First-principles data

With r2SCAN, we obtain for orthorhombic magnesium palladium arsenide (MgPd<sub>2</sub>As) [Cmcm, orthorhombic] an average atomic basin volume of magnesium from Bader analysis of 6.0 Å^3, an average atomic basin volume of palladium from Bader analysis of 20.8 Å^3 and an average atomic basin volume of arsenic from Bader analysis of 18.0 Å^3.

Calculations on monoclinic Tl<sub>3</sub>CrSb<sub>2</sub>Se<sub>6</sub> [C2/m, monoclinic] with r²SCAN+rVV10 yield an average atomic basin volume of thallium from Bader analysis of 29.6 Å^3, an average atomic basin volume of chromium from Bader analysis of 11.3 Å^3, an average atomic basin volume of antimony from Bader analysis of 22.0 Å^3 and an average atomic basin volume of selenium from Bader analysis of 28.9 Å^3.

Calculations on TlPb2NpCl8 [P2/m] with r²SCAN+U yield an average atomic basin volume of thallium from Bader analysis of 32.4 Å^3, an average atomic basin volume of lead from Bader analysis of 25.5 Å^3, an average atomic basin volume of neptunium from Bader analysis of 21.4 Å^3 and an average atomic basin volume of chlorine from Bader analysis of 35.2 Å^3.

Calculations on rhombohedral magnesium telluride (MgTe) [R-3m, rhombohedral] with r²SCAN+rVV10 yield an average atomic basin volume of magnesium from Bader analysis of 7.4 Å^3 and an average atomic basin volume of tellurium from Bader analysis of 60.9 Å^3.